{"formula": "InOSr3", "sg": "C2/m", "xc": "r²SCAN+rVV10", "volume [Å³/atom]": 33.9}
{"formula": "C12H9NO3S2", "sg": "P-1", "xc": "HSE06", "calculated least direct gap [eV]": 2.80, "calculated band gap with spin-orbit coupling [eV]": 2.77}
{"formula": "Ca2In3Zn", "sg": "Cm", "xc": "r2SCAN", "mean Bader charge (Ca) [e]": 1.36, "mean Bader charge (Zn) [e]": -0.51, "mean Bader charge (In) [e]": -0.73}
{"formula": "GeHoRu", "sg": "Pnma", "xc": "r2SCAN", "mean interband ε2 from 800 to 2500 nm": 27}